Computed values

## Mg6SiGe2 (Immm)
DFT-PBE results
bulk modulus K: 52 GPa

## K4SbP2 (Cmcm)
PET-MAD-S 1.6 (machine-learned potential) results
bulk modulus K: 20 GPa